Calculated properties

r2SCAN on HSE06 geometries gives the vacancy-nitrogen pair (V_Si–N_C) in 3C-carborundum (3C polytype, charge 0, spin 3/2, about C3v symmetry, nucleus: C with 4 Si at 1.88 to 1.90 Å, 2.91 Å from the atom with the most spin, mean of 3 alike) (remark: a state with opposed spins is lower; not HSE06's ground state; in a test radical the isotropic part was over 25% off the all-electron value) an isotropic ¹³C hyperfine coupling constant of 7.16 MHz and a dipolar part of the ¹³C hyperfine interaction, (A∥ − A_iso)/2 of 1.75 MHz.
DD-PBE0 on HSE06 geometries gives As on C's site next to a vacancy of C in C (Fd-3m) (charge +1, spin 1, about D3d symmetry, nucleus: C with 4 C at 1.51 to 1.56 Å, 1.51 Å from the atom with the most spin, mean of 12 alike) an isotropic ¹³C hyperfine coupling constant of -2.44 MHz, a dipolar part of the ¹³C hyperfine interaction, (A∥ − A_iso)/2 of 0.98 MHz and a net unpaired spin inside the atomic Voronoi polyhedron of 0.010 electrons.
PBEsol on HSE06 geometries predicts that the hydrogen-carbon pair (Hᵢ–C_N) in sinoite (disilicon dinitride oxide) (charge -1, spin 1/2, about C1 symmetry, nucleus: C with 1 H at 1.76 Å and 3 Si at 1.77 to 1.78 Å, part of the defect, 1.76 Å from the atom with the most spin) (remark: this charge is never the stable one) has an isotropic ¹³C hyperfine coupling constant of 45.2 MHz, a dipolar part of the ¹³C hyperfine interaction, (A∥ − A_iso)/2 of 28.6 MHz and a net unpaired spin inside the atomic Voronoi polyhedron of 0.317 electrons.
PBEsol on HSE06 geometries gives the vacancy-carbon pair (V_Si–C_Si) in alpha-quartz silicon(IV) oxide (P3₂21) (charge -3, spin 1/2, about C1 symmetry, nucleus: C with 3 O at 1.20 to 1.35 Å, part of the defect, 6.07 Å from the atom with the most spin) (remark: HSE06, which gave the structure, may spread the hole too far) an isotropic ¹³C hyperfine coupling constant of 0.00 MHz, a dipolar part of the ¹³C hyperfine interaction, (A∥ − A_iso)/2 of 0.06 MHz and a net unpaired spin inside the atomic Voronoi polyhedron of 0.000 electrons.
HSE06 predicts that the vacancy-carbon pair (V_O–C_O) in bixbyite diindium trioxide (charge +1, spin 1/2, about C1 symmetry, nucleus: C with 4 In at 2.11 to 2.45 Å, part of the defect and with the most spin) (remark: this charge is never the stable one) has an isotropic ¹³C hyperfine coupling constant of 65.9 MHz, a dipolar part of the ¹³C hyperfine interaction, (A∥ − A_iso)/2 of 59.7 MHz, a net unpaired spin inside the atomic Voronoi polyhedron of 0.738 electrons, a PAW-sphere s spin population of the atom of 0.022 electrons and a site-projected net spin of p character (PAW sphere) of 0.353 electrons.
HSE06 predicts that interstitial carbon (Cᵢ) in 2H-aluminium nitride (charge +3, spin 1/2, about C3v symmetry, nucleus: C with 3 N at 1.46 to 1.47 Å and 3 Al at 2.24 to 2.25 Å, part of the defect and with the most spin) (remark: this charge is never the stable one; a lower, rearranged state exists) has an isotropic ¹³C hyperfine coupling constant of 278 MHz, a dipolar part of the ¹³C hyperfine interaction, (A∥ − A_iso)/2 of 57.5 MHz, a net unpaired spin inside the atomic Voronoi polyhedron of 0.515 electrons, a PAW-sphere s spin population of the atom of 0.046 electrons and a site-projected net spin of p character (PAW sphere) of 0.292 electrons.